| Crystal | Space group | Theory | Volume [Å³/atom] |
|---|---|---|---|
| Ga₃S₇ (gallium sulfide) | R3̄m | r2SCAN+rVV10 | 18.7 |